| compound | symmetry | case | theory | energy cost of the most favourable interchange of one nitrogen atom and one antimony atom [eV] |
|---|---|---|---|---|
| Ca3SbN | Pm-3m | elements: N and Sb | DFT (r2SCAN) | 7.32 |